DFT results

Q: What does PET-OMat-S (machine-learned potential) give for LiPbTiH6 (P4/nmm)?
A: The formation energy per atom is 0.11 eV atom⁻¹.

Task: estimate the PET-MAD-S 1.6 (machine-learned potential) result for ordered CdS0.125Se0.375Te0.5 (C2/m).
Answer: lowest Γ-point phonon frequency excluding acoustic modes (imaginary reported as negative) 15.45 1/cm

Q: What does SevenNet-l3i5 (machine-learned potential) give for W2Pt (Fm-3m) (on the lattice of W2Ni) (remark: without LO-TO splitting)?
A: The highest phonon wavenumber at q = 0 (without LO–TO splitting) is 212 1/cm.

Task: estimate the RPBE result for Ba3HfPb2O9 (P4/mmm) (remark: doubtful).
Answer: near-Fermi-level density of states (DOS, window half-width ≈ 0.4 eV) 0.070 states/eV per atom